With r2SCAN+rVV10, we obtain for ordered Hg0.75Cd0.25O in C2 a calculated density of 10.55 g/cc, an energy relative to the most stable decomposition products of 10 meV atom⁻¹ and a cohesive energy (E_coh) of 2.53 eV/atom.